DFT results

Compound	Space group	System	Method	Remark	Result
wurtzite ZnO	-	Al_{Zn}–Cu_{Zn} pair, charge 0, C1 symmetry, local vibrational mode: the 6th highest of 7, in a phonon gap	r2SCAN meta-GGA	the structure may be metastable in r2SCAN	mode kinetic energy fraction on O at 1.75 Å from the defect's Al 0.03; polar angle θ of the displacement relative to c (defect Al) 88 °
wurtzite GaN	No. 186	Si_{Ga}–N_{i} pair, charge +1, Cs symmetry, local vibrational mode: the 10th highest of 11, in a phonon gap	r2SCAN meta-GGA	-	proportion of the vibrational mode's kinetic energy localised on the nitrogen of the defect 0.04; polar angle θ of the displacement relative to c (defect Si) 87 °
α-quartz GeO2	P3121	F on O's site next to Si on Ge's site, charge +1, C1 symmetry, local vibrational mode: the 8th highest of 9, in a phonon gap	r2SCAN meta-GGA	-	squared amplitude of the normalized mass-weighted eigenvector on a nearby Ge atom (smaller value of 2 such atoms) 0.03
cubic Sc2O3	Ia-3	Mg on Sc's site next to interstitial H, charge 0, C1 symmetry, local vibrational mode: the highest of 3, mainly a stretch of O-H	r2SCAN meta-GGA	-	proportion of the vibrational mode's kinetic energy localised on the hydrogen of the defect 0.93; mode kinetic energy fraction on O at 1.01 Å from the defect's H 0.07; tilt of the defect H atom's oscillation direction away from ⟨111⟩ 17 °